DFT results

- C10Br8N2 in P2_1/c, 1 GPa: rVV10 (remark: doubtful) hole effective mass (harmonic mean over directions) 2.700 m₀